Simulation summary

DFT (PBEsol) gives Rh8CoNi (space group P2/m) a Co–neighbour distance averaged over the 12 closest atoms of 2.602 Å and a Ni–neighbour distance averaged over the 12 closest atoms of 2.603 Å. SevenNet-0 (machine-learned potential) gives the (10-10) facet of Cu1 Mg3 Y2 (space group #194) (slab thickness = 15.2 Å) a specific surface energy of 0.6 J/m². DFT (PBEsol) predicts that Zn_Tl (next to 2 At and 4 Br) in At1 Br3 Tl4 (space group #65) (1-in-16 replacement) (remark: doubtful: the moment doesn't fit the electron count, so bands are partly filled on this k-mesh) has a net spin magnetic moment per cell of 0.553 μ_B and a highest spin moment of any atom of 0.200 μ_B. SevenNet-0 (machine-learned potential) gives Fe_Cu (14-fold site) in Al6 Cu2 Ru1 W1 (space group #5) (1-in-6 replacement) a ΔE_sub of 0.0 eV. DFT (r2SCAN) predicts that O6 Ru2 Sr1 (space group #162) has a formation energy per atom of -1.6 eV/atom. MACE-MPA-0 (machine-learned potential) gives Cu2 In1 Sb1 (space group #26) a formation energy per atom of 0.1 eV/atom. WC gives the (100) surface of Nb6NiCu (space group I4/mmm) (9.3 Å film) (remark: doubtful: it includes the strain energy of another functional's geometry) a specific surface energy of 2.4 J/m². DFT (PBEsol) predicts that In2 Pd1 Sn4 Sr2 (space group #139) has a volume of 26 A^3/atom. DFT (r2SCAN) predicts that V_Ba^× in As3 Ba2 Ta1 (space group #63) (24 atoms per supercell) has a density of states within about 0.4 eV of the Fermi energy of 0.189 states/eV per atom. DFT (r2SCAN) gives V_Pt^× (site 1 of 4) in Ga2 Pt9 Y1 (space group #123) (24-atom simulation cell, with respect to the elemental phases) a formation energy of 1.5 eV. DFT (PBEsol) gives a neutral Ga-on-Pt antisite in FePt2Ga (space group I4/mmm) (32-atom cell, from the pure elements) a formation energy of 0.9 eV. hybrid DFT (HSE06) predicts that Ga_Ge in Al3 Ge2 Ni1 Y3 (space group #157) (1-in-6 replacement) has a ΔE_sub of 0.3 eV.